Computed values

Ti2BP (#194), (20-23) face by r2SCAN -> surface energy 1.94 J/m²
YRh3 (#194), (10-13) face by r2SCAN -> surface energy 2.08 J/m²
V12Al3C8 (P63/mcm), (0001) surface by r2SCAN -> surface energy 2.49 J/m²
LiZr2N3 (C2/m), (10-1) surface by r2SCAN -> surface energy 1.20 J/m²
YPdIn2 (#63), (170) face by r2SCAN -> surface energy 1.08 J/m²
Ta3Be2Si (#62), (120) face by r2SCAN -> surface energy 3.04 J/m²
Mg13In4Al12 (I-43m), (211) surface by r2SCAN -> surface energy 0.75 J/m²
CuHgSi3P5 (#5), (001) face by r2SCAN -> surface energy 0.52 J/m²